Simulation summary

| crystal | space group | system | theory | result |
|---|---|---|---|---|
| In₃AlSbAs₃ | Pmm2 | with the lattice vectors of In₃AlSbP₃ | PET-OMAD-S (machine-learned potential) | wavenumber of the lowest-lying optical phonon at the Brillouin zone centre (negative if imaginary) 36.08 1/cm |
| In₂B₄P₃Sb₃ | P3m1 | - | PET-OMAD-S (machine-learned potential) | wavenumber of the lowest-lying optical phonon at the Brillouin zone centre (negative if imaginary) 38.54 1/cm |
| Ta₂NbAsP₂ | Amm2 | -3% [001] uniaxial strain | DFT-PBEsol | wavenumber of the lowest-lying optical phonon at the Brillouin zone centre (negative if imaginary) 139.4 1/cm |
| TiNi₂ | Cmcm | - | DFT-PBEsol | wavenumber of the lowest-lying optical phonon at the Brillouin zone centre (negative if imaginary) 125.9 1/cm |
| TiAl | Fd3̄m | - | DFT-r2SCAN | wavenumber of the lowest-lying optical phonon at the Brillouin zone centre (negative if imaginary) 199.5 1/cm |
| ordered Mg₀.₂₅Cd₀.₇₅S | P4̄3m | - | DFT-r2SCAN | wavenumber of the lowest-lying optical phonon at the Brillouin zone centre (negative if imaginary) 54.79 1/cm; average κ_L at 300 K 9.388 W/m·K; mean κ_lat of the monoisotopic crystal at T = 300 K 9.774 W/m·K |
| Ca₂HfTaSb₄ | P2/m | - | HSEsol | wavenumber of the lowest-lying optical phonon at the Brillouin zone centre (negative if imaginary) 40.84 1/cm |
| RbAlPH | P6₃mc | +3% biaxial (0001) strain at constant perpendicular cell length | DFT (LDA) | wavenumber of the lowest-lying optical phonon at the Brillouin zone centre (negative if imaginary) 62.32 1/cm |
| Ti₄Zn | I4/mmm | -1.2% (100) biaxial strain | DFT-HSE06 | wavenumber of the lowest-lying optical phonon at the Brillouin zone centre (negative if imaginary) 155.3 1/cm |
| YAgTe₂ | P3m1 | - | DFT-PBEsol | wavenumber of the lowest-lying optical phonon at the Brillouin zone centre (negative if imaginary) 58.90 1/cm; lattice thermal conductivity κ_L along c at 300 K 0.852 W/m·K |
| NiAl₄Sn | P4/mmm | - | PET-OMat-S (machine-learned potential) | wavenumber of the lowest-lying optical phonon at the Brillouin zone centre (negative if imaginary) 85.83 1/cm |
| V2MoO8 | Cmm2 | +2% biaxial strain in the (001) plane | DFT-r2SCAN | wavenumber of the lowest-lying optical phonon at the Brillouin zone centre (negative if imaginary) -205.4 1/cm; mean high-frequency relative permittivity 6.071; orientationally averaged refractive index in the long-wavelength limit 2.464 |
| LaCu2InO4 | P-3m1 | +3% biaxial strain in the (0001) plane, other dimensions held | DFT-HSE06 | wavenumber of the lowest-lying optical phonon at the Brillouin zone centre (negative if imaginary) 37.52 1/cm |
| Zr₂Co | I4/mmm | with the lattice vectors of Ti₂Co | DFT-r2SCAN | wavenumber of the lowest-lying optical phonon at the Brillouin zone centre (negative if imaginary) 178.7 1/cm |
| Ga3AlP2Sb2 | R3m | - | DFT-PBEsol | wavenumber of the lowest-lying optical phonon at the Brillouin zone centre (negative if imaginary) 38.81 1/cm |
| HfSn₂Se₅Te | Cm | - | rVV10 | wavenumber of the lowest-lying optical phonon at the Brillouin zone centre (negative if imaginary) 31.02 1/cm |
| Ba₂TiSnSe₆ | Fm3̄m | - | DFT (LDA) | wavenumber of the lowest-lying optical phonon at the Brillouin zone centre (negative if imaginary) -90.89 1/cm |
| Sr₂ZnO₃ | Pnma | - | MACE-MPA-0 (machine-learned potential) | wavenumber of the lowest-lying optical phonon at the Brillouin zone centre (negative if imaginary) 54.21 1/cm |
| ordered Ga₀.₄Al₀.₆N | I4/mmm | shear strain of +2.4% between the [110] and [001] directions | DFT-r2SCAN | wavenumber of the lowest-lying optical phonon at the Brillouin zone centre (negative if imaginary) 146.4 1/cm; average κ_L at 300 K 24.13 W/m·K; κ_L (⊥ c, 300 K) 26.69 W/m·K; mean κ_lat of the monoisotopic crystal at T = 300 K 24.28 W/m·K |
| Mg₆HfO₈ | Fm3̄m | - | HISS | wavenumber of the lowest-lying optical phonon at the Brillouin zone centre (negative if imaginary) 161.3 1/cm |
| AsSeCl | P3m1 | - | rVV10 | wavenumber of the lowest-lying optical phonon at the Brillouin zone centre (negative if imaginary) 99.89 1/cm |
| α-hexacelsian (BaAl₂Si₂O₈) | - | - | DFT-PBEsol | wavenumber of the lowest-lying optical phonon at the Brillouin zone centre (negative if imaginary) 82.99 1/cm |
| Mg₂ZrN₂ | P3̄m1 | -3% [0001] uniaxial strain | DFT-HSE06 | wavenumber of the lowest-lying optical phonon at the Brillouin zone centre (negative if imaginary) 170.8 1/cm |
| Mg₃Hg₃Se₅Te | P3m1 | - | DFT-r2SCAN | wavenumber of the lowest-lying optical phonon at the Brillouin zone centre (negative if imaginary) 16.01 1/cm |